Calculated properties

[r2SCAN] tetragonal Bi2 Cu1 Sc1 [P4/nmm, No. 129]: calculated Eg (with SOC) = 0.00 eV
[r2SCAN+rVV10] La4Sn2I3 [P-3m1]: calculated Eg (with SOC) = 0.00 eV
[HSE06] tetragonal Au2 Ge1 Te4 Zn1 [I-42m, No. 121]: calculated Eg (with SOC) = 0.00 eV
[r2SCAN] monoclinic Au2 Cu2 Ga1 [C2/c, No. 15]: calculated Eg (with SOC) = 0.00 eV
[r2SCAN] Pd5HgSe [P4/mmm]: calculated Eg (with SOC) = 0.00 eV
[r2SCAN+rVV10] orthorhombic Sn1 Sr1 Te3 [Pnma, No. 62]: calculated Eg (with SOC) = 0.00 eV
[r2SCAN] orthorhombic Al10 Fe2 Hf1 [Cmcm, No. 63]: calculated Eg (with SOC) = 0.00 eV
[r2SCAN] monoclinic Fe4 Pd2 Pt3 [C2/m, No. 12]: calculated Eg (with SOC) = 0.00 eV